DFT results

When LaGdO3 (space group P3m1) (-2% biaxial strain in the (0001) plane) is calculated with PBE, the calculated energy gap is 3.28 eV.

When KLaHf2O6 (space group P4/mmm) is calculated with HSE06@PBE, the calculated smallest direct gap is 5.461 eV.

When Si2N2O (space group Cmc21) (+1% uniaxial strain along [001], other dimensions held) is calculated with PBE, the strain-induced change in total energy is 1.100 meV atom⁻¹ and the σ_uniaxial (tensile > 0) is 3.150 GPa.

We ran r2SCAN on ordered TiGa0.5Al0.5 (space group P4/mmm) ((001) biaxial strain, ε_∥ = +2.25%, ε_⊥ = 0) and found that its density of states within about 0.2 eV of the Fermi energy is 0.752 states/eV per atom, its strain-induced change in total energy is 12.36 meV atom⁻¹ and its average of the two in-plane principal stresses (tension taken as positive) is 5.877 GPa.

When ordered Ga0.5Al0.5Sb (space group P-4m2) is calculated with LAK, the average electron effective mass is 0.13 m0.

Experimentally, SnF2 (monoclinic, C2/c) has a density of 4.78 g/cm³ (292 K). When SnF2 (space group Fm-3m) is calculated with PBEsol, the D_calc is 5.338 g/cm³, the ⟨d_NN⟩ is 2.511 angstrom, the length of lattice vector a is 5.799 angstrom and the shortest distance between tin and a neighbouring atom is 2.511 angstrom.

We ran r2SCAN on Hf2MnCo (space group I4mm) (remark: doubtful: the average over energy may be far from the value at the Fermi level itself, and can even change the other way) and found that its density of states within about 0.4 eV of the Fermi energy is 0.512 states/eV per atom.

We ran PBEsol on ordered Ga0.75Al0.25As (space group P-4m2) ((001) in-plane biaxial strain of -1%) and found that its length of lattice vector a is 3.985 angstrom, its c-axis lattice parameter is 11.47 angstrom, its D_calc is 4.885 g/cm³, its ⟨d_NN⟩ is 2.453 angstrom, its shortest bond length from Ga to its first coordination sphere is 2.455 angstrom and its maximum first-shell Ga–neighbour separation r_max is 2.458 angstrom.

We ran MACE-MPA-0 (machine-learned potential) on Ta2WN3 (space group P-62m) and found that its Hill-averaged shear modulus G_H is 76.40 GPa, its Young's modulus E in the Hill approximation is 213.7 GPa, its C11 is 463.2 GPa, its C12 is 365.8 GPa, its C13 is 255.4 GPa and its C33 is 498.3 GPa.

When BaCaTi2O6 (space group P4/mmm) (at 12 GPa) is calculated with GLLB-SC (remark: doubtful), the hole effective mass (harmonic mean over directions) is 1.340 m0.

We ran PBE on Sr3LaSi8 (space group R32) and found that its D_calc is 3.724 g/cm³, its ⟨d_NN⟩ is 2.674 angstrom, its length of lattice vector a is 9.234 angstrom, its c-axis lattice parameter is 11.35 angstrom and its ⟨d_NN⟩ (La site, 8-fold coordination) is 3.260 angstrom.

We ran revTPSS on MoCrSb4 (space group P2/m) and found that its density of states within about 0.4 eV of the Fermi energy is 0.728 states/eV per atom and its largest atomic spin magnetic moment is 2.743 μ_B.

We ran HSE06@PBE on ordered Li0.5Na0.5TaO3 (space group P4/mmm) and found that its calculated energy gap is 4.07 eV.

We ran PBEsol+U on Li2MnO2 (space group P-3m1) (remark: without LO-TO splitting) and found that its ω_max(Γ) is 572 cm^-1.

When Ba2Hf2Bi3Br3 (space group P-6m2) is calculated with PBEsol, the formation energy per atom is -0.99 eV per atom.

When Ag3CuCo2Sn2 (space group Amm2) is calculated with PBEsol, the length of lattice vector a is 4.503 angstrom, the b is 5.704 angstrom, the c-axis lattice parameter is 9.731 angstrom, the D_calc is 9.864 g/cm³, the ⟨d_NN⟩ is 2.642 angstrom and the shortest bond length from Co to its first coordination sphere is 2.412 angstrom.